Calculated properties

1. baddeleyite-type HfO2, (H_{i} + S_{O}) complex, at the O site with 3 Hf neighbors (average distance 2.08 Å), spin moment 1 μB in the 0 charge state and 0 μB in the -1 charge state: DD-r2SCAN (remark: one charge is never the lowest (negative U); such values missed their lab check) emission width at 0 K (electron capture at charge 0) 0.61 eV